cubic Al4NbZr (#216); PET-OMat-S (machine-learned potential); longitudinal sound velocity v_l (polycrystalline): 7.001 km/s; isotropic aggregate V_S: 4.246 km/s; Debye temperature (elastic): 544.8 K